Computed values

At the r²SCAN+rVV10 level, RbTi$_{6}$Cl$_{7}$ (space group P3, trigonal) shows a density of 3.34 g/cm³, an energy above competing phases of 48 meV/atom, a cohesive energy of 4.35 eV/atom and a states at Fermi level of 0.18 per eV per atom.

At the PBEsol level, Cs$_{2}$RbCuWTeS$_{4}$ (space group P2$_{1}$/m, monoclinic) shows a density of 4.11 g/cm³ and an energy above competing phases of 52 meV/atom.

At the r2SCAN level, FeAuB (space group Cmcm, orthorhombic) shows a density of 12.80 g/cm³, an energy above competing phases of 138 meV/atom, a cohesive energy of 4.80 eV/atom and a states at Fermi level of 0.39 per eV per atom.

At the r2SCAN level, Mn$_{4}$Rh$_{3}$Pd$_{2}$Cd$_{3}$ (space group P4/mmm, tetragonal) shows a density of 9.42 g/cm³, an energy above competing phases of 30 meV/atom, a cohesive energy of 3.76 eV/atom and a states at Fermi level of 0.46 per eV per atom.